Simulation summary

Task: estimate the SCAN+rVV10 result for neutral O$_{\mathrm{i}}$ in GeSi$_{13}$C$_2$ (Cm, no. 8) (32-site supercell).
Answer: density of states within about 0.4 eV of the Fermi level 0.077 states/eV per atom